Computed values

r2SCAN meta-GGA predicts that TiRhPdSn (space group I-4m2) has a Js of 0.16 T and a spin polarization at the Fermi level of 37 %. r2SCAN meta-GGA gives tetragonal UNSe (space group #129) a Js of 0.22 T and a spin polarization at the Fermi level of 100 %. r2SCAN meta-GGA predicts that trigonal K3CdPu2O9 (space group #164) has a Js of 0.051 T. r2SCAN meta-GGA gives trigonal La6NiGe2S14 (space group #143) a Js of 0.043 T. r2SCAN meta-GGA predicts that tetragonal MnCo2ZnC (space group #123) has a Js of 1.21 T and a spin polarization at the Fermi level of -54 %. r²SCAN+U gives Rb3NpGe2O8 (space group C2/m) a Js of 0.096 T. r2SCAN meta-GGA predicts that La5Ge3S (space group P63/mcm) has a Js of 0.043 T and a spin polarization at the Fermi level of 75 %. r²SCAN+rVV10 gives rhombohedral MnHf3Te8 (space group #166) a Js of 0.11 T and a spin polarization at the Fermi level of 55 %. r2SCAN meta-GGA predicts that tetragonal FeNi9Ga2 (space group #123) has a Js of 0.64 T and a spin polarization at the Fermi level of -47 %. r2SCAN meta-GGA gives NiPtCu (space group Imm2) a Js of 0.35 T and a spin polarization at the Fermi level of -56 %. r2SCAN meta-GGA gives triclinic Bi3B6O14 (space group #1) a Js of 0.048 T. r²SCAN+U gives monoclinic NaCrPuO6 (space group #15) a Js of 0.26 T. r2SCAN meta-GGA gives Sr2Rh4BiAs3 (space group P-4m2) a Js of 0.035 T and a spin polarization at the Fermi level of 17 %. In the lab, FeF2 (amorphous) shows a saturation moment per atom of 1.3 μB (film, approximate; saturated at high field, below 21 K, magnetization). r²SCAN+U gives FeF2 (space group C2/m) a Js of 0.41 T. r2SCAN meta-GGA gives orthorhombic Fe3Ni3Pd2 (space group #47) a Js of 1.45 T and a spin polarization at the Fermi level of -45 %. r2SCAN meta-GGA gives triclinic KCuHF6 (space group #1) a Js of 0.10 T. r2SCAN meta-GGA predicts that TaNiIrAl (space group I-4m2) has a Js of 0.21 T and a spin polarization at the Fermi level of -59 %. r²SCAN+U gives monoclinic K2Fe(HPO4)(H2PO4)F2 (space group #4) a Js of 0.27 T. r²SCAN+rVV10 predicts that triclinic C12H14CoN4O6 (space group #2) has a Js of 0.10 T. r2SCAN meta-GGA gives Pd7Ag (space group Fm-3m) a Js of 0.19 T and a spin polarization at the Fermi level of -36 %. r²SCAN+U gives trigonal LiMnVF6 (space group #150) a Js of 0.34 T. r2SCAN meta-GGA gives monoclinic Cu3O4 (space group #14) a Js of 0.13 T and a spin polarization at the Fermi level of 52 %. r2SCAN meta-GGA predicts that trigonal Hf3TaV8 (space group #156) has a Js of 0.21 T and a spin polarization at the Fermi level of -21 %. r2SCAN meta-GGA gives tetragonal Hf3Co2Cu (space group #123) a Js of 0.17 T and a spin polarization at the Fermi level of 30 %.